{"compound": "CdO3Sr2", "space_group": "#139", "system": "pressure: 16 GPa", "method": "B3PW91", "computed smallest direct gap [eV]": 4.092}
{"compound": "KLiPdCl6", "space_group": "P312", "system": "-2.4% biaxial strain in the (11-20) plane", "method": "PBEsol", "E_strain [meV per atom]": 2.172, "mean in-plane stress σ∥ (positive = tensile) [GPa]": -0.549}